Relaxed structures from a DFT study of C on N's site next to a vacancy of N in AlN (P63mc)

They can include metastable forms, forms that only their symmetry keeps from distorting, and reference structures, such as a clean host or a free molecule. Many lattices were held, and may come from another functional. Learned potentials proposed many of the starting structures, and made any amorphous part.

A supercell with the defect (36 Al, 1 C and 34 N atoms), relaxed in r2SCAN:
71
Lattice="-7.7678 -2.6908 -4.9789 7.7678 2.6908 -4.9789 4.6607 -8.0725 4.9789" pbc="T T T"
N -1.565 -0.868 -8.056
N 1.565 -0.862 -8.055
Al 0.003 -1.766 -7.455
N 4.657 -4.493 -5.567
N -3.107 -1.796 -5.566
N 3.09 -1.809 -5.571
N 4.658 0.895 -5.562
N -1.589 -4.505 -5.539
N 0.005 -1.751 -5.539
Al -0.043 -3.561 -5.057
Al 1.566 -6.298 -4.967
Al 4.669 -6.284 -4.97
Al -3.126 -3.586 -4.965
Al 3.132 -3.583 -4.967
Al -1.563 -0.888 -4.968
Al 1.557 -0.881 -4.967
Al 4.665 -0.905 -4.976
Al 6.22 1.782 -4.971
N -4.62 -6.287 -3.072
N -1.544 -6.29 -3.075
N 1.553 -6.269 -3.085
N 4.657 -6.28 -3.075
N 7.774 -6.262 -3.074
N -3.117 -3.585 -3.071
N 0.005 -3.593 -3.135
N 3.098 -3.592 -3.084
N 6.191 -3.611 -3.078
N -1.558 -0.903 -3.074
N 1.553 -0.893 -3.076
N 4.627 -0.907 -3.079
C 7.766 -0.895 -3.003
Al 9.343 -1.803 -2.601
Al -3.086 -7.188 -2.487
Al 0.003 -7.178 -2.482
Al 3.108 -7.17 -2.484
Al 6.223 -7.159 -2.486
Al -4.675 -4.484 -2.494
Al -1.555 -4.486 -2.508
Al 1.541 -4.479 -2.499
Al 4.655 -4.496 -2.485
Al 7.765 -4.467 -2.495
Al -3.111 -1.793 -2.483
Al 0 -1.799 -2.507
Al 3.093 -1.791 -2.482
Al 6.191 -1.806 -2.476
Al 4.671 0.888 -2.492
N -1.55 -9.864 -0.586
N 0.001 -7.173 -0.584
N 3.107 -7.172 -0.587
N 6.224 -7.16 -0.585
N -1.561 -4.489 -0.616
N 1.56 -4.488 -0.608
N 4.66 -4.492 -0.587
N 7.778 -4.461 -0.591
N 10.878 -4.48 -0.588
N -0.003 -1.789 -0.616
N 3.096 -1.798 -0.583
Al 0.003 -8.968 0.006
Al -1.55 -6.267 0.006
Al 1.556 -6.274 -0.005
Al 4.663 -6.281 0.005
Al 7.776 -6.272 0.007
Al -0.003 -3.587 0.034
Al 3.107 -3.591 -0.007
Al 6.207 -3.594 0.012
Al 1.541 -0.899 0.006
N 1.584 -6.303 1.908
N 4.671 -6.286 1.904
N 7.775 -6.274 1.904
Al 3.126 -7.191 2.493
Al 6.224 -7.177 2.495

A supercell with the defect (36 Al, 1 C and 34 N atoms), relaxed in HSE06:
71
Lattice="-7.7678 -2.6908 -4.9789 7.7678 2.6908 -4.9789 4.6607 -8.0725 4.9789" pbc="T T T"
N -1.565 -0.868 -8.056
N 1.565 -0.861 -8.055
Al 0.003 -1.766 -7.455
N 4.656 -4.492 -5.567
N -3.107 -1.796 -5.566
N 3.089 -1.81 -5.571
N 4.658 0.895 -5.562
N -1.588 -4.505 -5.537
N 0.005 -1.753 -5.538
Al -0.046 -3.56 -5.052
Al 1.566 -6.299 -4.966
Al 4.668 -6.284 -4.97
Al -3.126 -3.586 -4.966
Al 3.133 -3.583 -4.966
Al -1.563 -0.887 -4.969
Al 1.557 -0.881 -4.967
Al 4.665 -0.905 -4.976
Al 6.221 1.782 -4.971
N -4.62 -6.288 -3.072
N -1.543 -6.29 -3.074
N 1.553 -6.268 -3.085
N 4.657 -6.28 -3.075
N 7.775 -6.262 -3.073
N -3.117 -3.585 -3.071
N 0.005 -3.594 -3.133
N 3.097 -3.593 -3.085
N 6.191 -3.612 -3.078
N -1.558 -0.903 -3.074
N 1.553 -0.893 -3.076
N 4.626 -0.907 -3.079
C 7.767 -0.896 -3.004
Al 9.344 -1.804 -2.607
Al -3.086 -7.188 -2.487
Al 0.003 -7.178 -2.483
Al 3.108 -7.17 -2.485
Al 6.223 -7.159 -2.487
Al -4.675 -4.484 -2.494
Al -1.555 -4.487 -2.509
Al 1.541 -4.479 -2.497
Al 4.655 -4.496 -2.485
Al 7.765 -4.467 -2.496
Al -3.111 -1.793 -2.483
Al 0 -1.799 -2.507
Al 3.092 -1.792 -2.483
Al 6.191 -1.807 -2.477
Al 4.672 0.888 -2.492
N -1.55 -9.864 -0.586
N 0.001 -7.173 -0.584
N 3.107 -7.171 -0.587
N 6.224 -7.16 -0.585
N -1.562 -4.489 -0.617
N 1.56 -4.489 -0.607
N 4.66 -4.491 -0.587
N 7.778 -4.46 -0.591
N 10.877 -4.479 -0.587
N -0.003 -1.788 -0.617
N 3.096 -1.798 -0.583
Al 0.003 -8.968 0.006
Al -1.55 -6.267 0.006
Al 1.556 -6.275 -0.006
Al 4.663 -6.281 0.004
Al 7.776 -6.272 0.007
Al -0.004 -3.586 0.033
Al 3.107 -3.591 -0.007
Al 6.207 -3.594 0.012
Al 1.541 -0.899 0.006
N 1.584 -6.303 1.908
N 4.671 -6.287 1.904
N 7.775 -6.274 1.904
Al 3.126 -7.191 2.493
Al 6.225 -7.178 2.495

A supercell with the defect (36 Al, 1 C and 34 N atoms), relaxed in PBEsol:
71
Lattice="-7.7678 -2.6908 -4.9789 7.7678 2.6908 -4.9789 4.6607 -8.0725 4.9789" pbc="T T T"
N -1.565 -0.868 -8.056
N 1.565 -0.86 -8.056
Al 0.003 -1.761 -7.455
N 4.655 -4.493 -5.567
N -3.106 -1.797 -5.567
N 3.088 -1.811 -5.572
N 4.657 0.894 -5.561
N -1.588 -4.506 -5.538
N 0.008 -1.749 -5.539
Al -0.033 -3.567 -5.07
Al 1.567 -6.284 -4.972
Al 4.669 -6.285 -4.97
Al -3.125 -3.586 -4.965
Al 3.12 -3.59 -4.973
Al -1.563 -0.889 -4.969
Al 1.559 -0.878 -4.967
Al 4.664 -0.908 -4.978
Al 6.22 1.782 -4.972
N -4.619 -6.288 -3.068
N -1.543 -6.29 -3.074
N 1.553 -6.265 -3.087
N 4.657 -6.281 -3.074
N 7.775 -6.26 -3.073
N -3.117 -3.585 -3.07
N 0.007 -3.595 -3.143
N 3.094 -3.594 -3.087
N 6.189 -3.612 -3.078
N -1.559 -0.905 -3.074
N 1.553 -0.892 -3.075
N 4.626 -0.908 -3.08
C 7.767 -0.895 -2.993
Al 9.347 -1.805 -2.586
Al -3.084 -7.189 -2.486
Al 0.005 -7.177 -2.483
Al 3.106 -7.169 -2.485
Al 6.223 -7.157 -2.487
Al -4.676 -4.484 -2.495
Al -1.552 -4.486 -2.513
Al 1.539 -4.478 -2.495
Al 4.652 -4.496 -2.486
Al 7.764 -4.465 -2.496
Al -3.112 -1.793 -2.482
Al 0 -1.803 -2.511
Al 3.091 -1.794 -2.483
Al 6.187 -1.808 -2.476
Al 4.672 0.886 -2.493
N -1.55 -9.864 -0.586
N 0.001 -7.172 -0.582
N 3.105 -7.172 -0.586
N 6.226 -7.158 -0.584
N -1.559 -4.488 -0.618
N 1.558 -4.487 -0.605
N 4.658 -4.492 -0.587
N 7.779 -4.457 -0.591
N 10.877 -4.479 -0.587
N -0.003 -1.791 -0.617
N 3.096 -1.799 -0.583
Al 0.003 -8.968 0.005
Al -1.553 -6.266 0.005
Al 1.555 -6.273 -0.002
Al 4.662 -6.282 0.004
Al 7.778 -6.268 0.007
Al -0.003 -3.587 0.04
Al 3.105 -3.592 -0.004
Al 6.206 -3.595 0.012
Al 1.54 -0.9 0.005
N 1.585 -6.303 1.912
N 4.672 -6.287 1.904
N 7.776 -6.274 1.905
Al 3.128 -7.193 2.493
Al 6.226 -7.178 2.495

A supercell with the defect (36 Al, 1 C and 34 N atoms), relaxed in RPBE:
71
Lattice="-7.7678 -2.6908 -4.9789 7.7678 2.6908 -4.9789 4.6607 -8.0725 4.9789" pbc="T T T"
N -1.565 -0.868 -8.056
N 1.565 -0.86 -8.057
Al 0.004 -1.762 -7.456
N 4.651 -4.494 -5.566
N -3.106 -1.798 -5.567
N 3.086 -1.814 -5.572
N 4.656 0.893 -5.561
N -1.585 -4.507 -5.539
N 0.01 -1.751 -5.54
Al -0.022 -3.572 -5.08
Al 1.567 -6.272 -4.978
Al 4.668 -6.284 -4.969
Al -3.123 -3.587 -4.966
Al 3.109 -3.596 -4.978
Al -1.562 -0.891 -4.969
Al 1.559 -0.878 -4.967
Al 4.663 -0.909 -4.979
Al 6.219 1.783 -4.973
N -4.621 -6.289 -3.064
N -1.544 -6.29 -3.073
N 1.553 -6.263 -3.091
N 4.657 -6.281 -3.074
N 7.775 -6.26 -3.073
N -3.117 -3.586 -3.07
N 0.01 -3.597 -3.149
N 3.092 -3.595 -3.09
N 6.188 -3.611 -3.079
N -1.558 -0.905 -3.073
N 1.554 -0.892 -3.074
N 4.627 -0.909 -3.08
C 7.769 -0.897 -2.988
Al 9.346 -1.804 -2.571
Al -3.085 -7.19 -2.486
Al 0.006 -7.176 -2.484
Al 3.105 -7.168 -2.486
Al 6.224 -7.157 -2.487
Al -4.676 -4.484 -2.495
Al -1.55 -4.485 -2.514
Al 1.538 -4.478 -2.496
Al 4.65 -4.496 -2.488
Al 7.763 -4.464 -2.496
Al -3.112 -1.793 -2.483
Al 0.001 -1.805 -2.512
Al 3.092 -1.796 -2.485
Al 6.189 -1.808 -2.476
Al 4.673 0.886 -2.494
N -1.55 -9.864 -0.586
N 0 -7.171 -0.582
N 3.104 -7.172 -0.586
N 6.227 -7.157 -0.584
N -1.558 -4.486 -0.617
N 1.556 -4.487 -0.604
N 4.657 -4.491 -0.587
N 7.779 -4.453 -0.591
N 10.876 -4.476 -0.587
N -0.003 -1.792 -0.616
N 3.097 -1.8 -0.582
Al 0.004 -8.968 0.005
Al -1.555 -6.266 0.004
Al 1.554 -6.271 0.001
Al 4.662 -6.282 0.003
Al 7.779 -6.266 0.007
Al -0.002 -3.587 0.046
Al 3.103 -3.593 -0.001
Al 6.206 -3.595 0.012
Al 1.541 -0.9 0.004
N 1.585 -6.302 1.916
N 4.672 -6.288 1.903
N 7.777 -6.273 1.905
Al 3.129 -7.193 2.493
Al 6.227 -7.177 2.494
